Q: What does r²SCAN give for RuCaF₅ in P2₁/c, no. 14?
A: The hole mass (along c) is 2.9 m_e.

Task: estimate the r2SCAN+rVV10 result for Na3Pr2SmSe6 in C2/m.
Answer: hole mass (normal to the ab plane) 0.66 m_e, hole mass (along b) 1.6 m_e and hole mass (along a) 1.6 m_e

Q: What does r2SCAN+rVV10 give for SnErRbTe₃ in P2₁/m, no. 11?
A: The hole mass (along b) is 0.70 m_e, the hole mass (at 2° from [101]) is 0.88 m_e and the hole mass (at 15° from [10−1]) is 8.6 m_e.

Task: estimate the r²SCAN result for bodieite (Bi₂SO₁₀Te₂).
Answer: hole mass (at 10° from a) 2.9 m_e, hole mass (along b) 7.6 m_e and hole mass (at 10° from the normal to the ab plane) 7.7 m_e